Calculations on the point defect Ba_i× in As1 Ba4 (I4/m, No. 87) (25-atom supercell) with SOGGA11 yield a density of states within about 0.4 eV of the Fermi level of 1.054 states/eV per atom.

With r2SCAN+rVV10, we obtain for ordered Mg0.25Zn0.75O(110) surface (Cmcm, No. 63) (11.0 Å slab) a surface energy of 1.1 J/m².

With hybrid DFT (HSE06), we obtain for Cs1 Fe2 Se3(110) surface (Cmcm, No. 63) (14.8 Å slab) a net magnetic moment of 0.8 μB per atom.

With WC, we obtain for Ce1 Ge1 Ti1(001) surface (I4/mmm, No. 139) (7.9 Å slab) a net magnetic moment of 0.4 μB per atom.

Calculations on Al1 Fe3 Si2 (P4/mmm, No. 123) with AM05 yield a density of states within about 0.4 eV of the Fermi level of 0.631 states/eV per atom.

Calculations on KLiCu2Cl4 (I222) with hybrid DFT (HSE06) yield a calculated band gap of 3.7 eV.

Calculations on the point defect Zr_Pd× (site 1 of 5) in ordered Zr0.25Ti0.75Pd3 (P4/mmm, No. 123) (32-atom simulation cell, with respect to the elemental phases) with DFT-PBEsol yield a formation energy of 2.0 eV.

With DFT (LDA), we obtain for Al1 Co2 W1 (P4/mmm, No. 123) (remark: doubtful: it includes the strain energy of another functional's geometry) a formation energy of -0.4 eV per atom.

With N12, we obtain for the point defect Nb_Ta (site 3 of 5) in C8 Ta5 Ti3 (R3m, No. 160) (with 20% niobium) a density of states within about 0.4 eV of the Fermi level of 0.305 states/eV per atom.

Calculations on BeCuAgCl4 (I-4) with DFT (r2SCAN) yield a formation energy of -1.0 eV per atom.

With DFT (LDA), we obtain for the point defect Pb_Tl (site 1 of 2) in I6 Rb1 Sc1 Tl2 (R3, No. 146) (1 in every 6 substituted) (remark: doubtful) a net spin moment of the cell of 0.999 μB.

With hybrid DFT (HSE06), we obtain for ordered CuIn0.5Al0.5Te2(100) surface (I-42m, No. 121) (12.2 Å slab) a surface energy of 0.5 J/m².

Calculations on As substituting for Nb in A15 Nb3Ge (Pm-3n) (1 in 24) with DFT-PBEsol yield a density of states within about 0.4 eV of the Fermi level of 0.863 states/eV per atom.

Calculations on the point defect Te_Ta in trirutile-type nickel tantalate (1 in every 8 substituted) with r2SCAN+rVV10 (remark: doubtful: the moment doesn't fit the electron count, so bands are partly filled on this k-mesh) yield a net spin moment of the cell of 7.667 μB and a largest spin moment on one atom of 1.690 μB.

With DFT (r2SCAN), we obtain for C4 Ti1 V1 Zr2(11-20) surface (R3m, No. 160) (7.9 Å slab) a density of states within about 0.2 eV of the Fermi level of 0.308 states/eV per atom.

With hybrid DFT (HSE06), we obtain for the point defect Nb_Pd× (site 5 of 5) in Al1 Nb1 Pd14 (P4/mmm, No. 123) (32-atom simulation cell, with respect to the elemental phases) (remark: doubtful: it includes the strain energy of another functional's geometry) a formation energy of -1.8 eV.